With a mean-field microkinetic model on optB88-vdW//rev-vdW-DF2 (worse than guessing on published processes), we obtain for thermal ALD of Mo on Mo(110) from MoO2(acac)2, then SiH4 (doses: 10 Pa for 2 s then 100 Pa for 10 s, with 5 s purges, acac: acetylacetonate) (remark: this model missed its lab check; the model has no sink for the precursor's carbon, so any that stays limits growth; no growth of Mo, with solid Si favoured; that may be false, as this functional puts deposition too far uphill) a net Mo growth per cycle (100 °C) of 0.00 atoms/nm², a net Mo growth per cycle (200 °C) of 0.00 atoms/nm² and a net Mo growth per cycle (300 °C) of 0.00 atoms/nm².